Computed values

compound	symmetry	case	method	remark	result
Ru2Al3	I4/mmm	-	revPBE	-	density of states within about 0.2 eV of the Fermi level 0.253 states/eV per atom
HfWO4	Cmmm	(010) surface, 3.5 Å film	PBEsol	-	density of states within about 0.2 eV of the Fermi level 0.464 states/eV per atom
zinc-blende CoN	-	(110) face, 7.5 Å film	vdW-DF-cx	-	density of states within about 0.2 eV of the Fermi level 0.749 states/eV per atom
MgHgS2	P4/mmm	(110) surface, 10.9 Å film	PBEsol	doubtful	density of states within about 0.2 eV of the Fermi level 0.177 states/eV per atom
FeNi2Zn	Pmmm	-	PBE	-	density of states within about 0.2 eV of the Fermi level 0.626 states/eV per atom; spin polarisation near the Fermi level -49.56 %; largest spin moment on one atom 2.675 μB
InGaNAs	P3m1	-	LDA	-	density of states within about 0.2 eV of the Fermi level 0.110 states/eV per atom
FeB-type MnB	-	(001) face, 4.1 Å film	vdW-DF-C09	doubtful	density of states within about 0.2 eV of the Fermi level 0.439 states/eV per atom; spin polarisation near the Fermi level 41.51 %; largest spin moment on one atom 2.689 μB
Cu2SeBr	R3m	(11-20) face, 3.9 Å film	rSCAN	-	density of states within about 0.2 eV of the Fermi level 0.922 states/eV per atom